{"formula": "hexagonal ScInS2", "sg": "P63/mmc, #194", "xc": "PET-OMAD-S (machine-learned potential)", "average volume per atom [Å³/atom]": 21.4}
{"formula": "hexagonal AlZr3", "sg": "P-6m2, #187", "xc": "PET-OMat-S (machine-learned potential)", "heat of formation [eV atom⁻¹]": -0.11}
{"formula": "tetragonal ordered Ge0.5Si0.5C", "sg": "P-4m2, #115", "case": "(001) biaxial strain, ε = +1.2%", "xc": "DFT-PBEsol", "remark": "without LO-TO splitting", "highest optical phonon frequency at Γ [cm-1]": 759}
{"formula": "WPd2", "sg": "I4/mmm", "xc": "TM", "heat of formation [eV atom⁻¹]": 0.10}
{"formula": "Mg2HgZnTe2S2", "sg": "Fmm2", "xc": "DFT-PBEsol", "bulk modulus B0 [GPa]": 48}
{"formula": "AuGe", "sg": "P63/mmc", "xc": "AM05", "computed bandgap energy [eV]": 0.00}
{"formula": "orthorhombic MgCd2Zn3Se6", "sg": "Pmm2, #25", "xc": "PET-OMAD-S+D3(BJ) (machine-learned potential)", "bulk modulus B0 [GPa]": 60}
{"formula": "tetragonal BaCuP", "sg": "I41md, #109", "xc": "DFT-PBEsol", "lowest zone-centre optic mode frequency (negative when imaginary) [cm-1]": 77.12, "lattice thermal conductivity (κxx + κyy + κzz)/3 at room temperature [W/mK]": 2.071, "lattice thermal conductivity perpendicular to the c axis at room temperature [W/mK]": 2.047, "lattice thermal conductivity κL along c at room temperature [W/mK]": 2.120, "isotropic average of the lattice thermal conductivity tensor at room temperature in the absence of isotopic disorder [W/mK]": 2.080}